Q: What does RPBE + dilute-defect thermodynamics give for Os2Al3 in I4/mmm (0.2 at.% excess Os) (remark: the same calculation in r2SCAN missed its lab check on diffusion in compounds; a lower path may exist; uses lower magnetic states in which it wasn't relaxed)?
A: The Q_eff ∥ c (300 °C, Al antisite-vacancy pair, formation + migration) is 7.36 eV, the Q_eff ∥ c (300 °C, Os antisite-vacancy pair, formation + migration) is 3.77 eV, the total effective activation energy along c for diffusion by vacancy pairs (divacancies) at 300 °C, formation plus migration is 6.82 eV, the c-axis effective activation energy for diffusion mediated by Al interstitials at 300 °C, E_f + E_m is 7.19 eV and the c-axis effective activation energy for diffusion mediated by Os interstitials at 300 °C, E_f + E_m is 6.27 eV.

Task: estimate the RPBE + dilute-defect thermodynamics result for Ni2Al3 in P-3m1 (0.2 at.% excess Ni) (remark: the same calculation in r2SCAN missed its lab check on diffusion in compounds; a lower path may exist).
Answer: Q_eff ∥ c (300 °C, Al antisite-vacancy pair, formation + migration) 4.82 eV, Q_eff ∥ c (300 °C, Ni antisite-vacancy pair, formation + migration) 4.72 eV, total effective activation energy along c for diffusion by vacancy pairs (divacancies) at 300 °C, formation plus migration 4.29 eV and c-axis effective activation energy for diffusion mediated by Ni interstitials at 300 °C, E_f + E_m 4.59 eV